DFT-LDA predicts that SnSi2CGe2 in P3m1 (at 8 GPa) has a density of states within about 0.2 eV of the Fermi energy of 0.359 states/eV per atom.
r2SCAN+D3(BJ) predicts that Na3V6N11 in P4bm (+1.2% biaxial strain in the (100) plane) has a m_e* of 1.63 m_0.
HSE06 hybrid DFT predicts that cubic AlB3As4 in P-43m, #215 ((001) in-plane biaxial strain of -3%) has a calculated energy gap of 1.2 eV.
DFT (PBE) predicts that 2H-CuScO2 in P6_3/mmc, #194 ((0001) in-plane biaxial strain of +1.6%) has a perpendicular strain ε_⊥ along the (0001) normal of -0.856 %.